At the r2SCANh level, ordered Hg0.75Zn0.25Se (space group #160) shows a V/N of 27.5 Å^3/atom.
According to r2SCAN+SOC, ordered InP0.2Sb0.8 (space group #160) has a V/N of 33.2 Å^3/atom.
According to DFT-r2SCAN, Ti4MoPt (space group P4/mmm) has a N(E) within ~0.4 eV of EF of 1.189 states/eV per atom and a maximum zone-centre phonon frequency ω_max of the modelled cell of 301.2 cm^-1.
At the DFT-r2SCAN level, CdCuVO4 (space group Cm) shows a lowest zone-centre optic mode frequency (negative when imaginary) of 76.38 cm^-1.
At the DFT-r2SCAN level, A15 trivanadium silicide (uniaxially strained by +1.6% along [111], zero transverse strain) shows a lowest zone-centre optic mode frequency (negative when imaginary) of 108.7 cm^-1.
According to DFT-r2SCAN, Ti2Ru3Al (space group #123) (ε_biax = +1.2% in the (001) plane) (remark: doubtful) has a N(E) within ~0.2 eV of EF of 0.437 states/eV per atom.
According to DFT-PBEsol, VW (space group #164) (3/3 superlattice) has a ρ0λ along c of 7.958 10⁻¹⁶ Ω m².
According to HLE17, NaBeP (space group #187) has a CBM effective mass of 0.44 m_0.
According to AM05, Hf2In2N (space group #166) has a V/N of 18.2 Å^3/atom.
According to HISS, CaMn2Bi2 (space group #164) (remark: not the ground state) has a lowest zone-centre optic mode frequency (negative when imaginary) of 52.72 cm^-1.
At the r2SCAN+D4 level, Cd4Br3Cl5 (space group Pm) shows a formation energy referenced to the R-3m phases of CdBr2 and CdCl2 of 3.178 meV per atom.
At the DFT-PBEsol level, nickel(II) stannate (NiSnO3) (space group #161) (remark: not the ground state) shows a modulus of rigidity (Hill average) of 80.57 GPa, a VRH Young's modulus of 211.4 GPa, an elastic tensor component C11 of 310.2 GPa, an elastic tensor component C12 of 150.2 GPa, an elastic tensor component C13 of 137.2 GPa and an elastic tensor component C33 of 238.2 GPa.
According to PET-OMAD-S+D3(BJ) (machine-learned potential), Mg2Cd3S5 (space group R-3m) (-1% biaxial strain in the (10-10) plane) has a V/N of 18.0 Å^3/atom.
At the DFT-HSE06 level, Fr2RbBiF6 (space group #225) shows a formation energy per atom of -2.66 eV/atom.
At the DFT-HSE06 level, BeAg2GeO4 (space group #82) shows a V/N of 11.9 Å^3/atom.
At the DFT-HSE06 level, ordered PbS0.25Se0.5Te0.25 (space group #10) (ε_biax = -1.6% in the (001) plane) shows a computed Eg of 0.41 eV.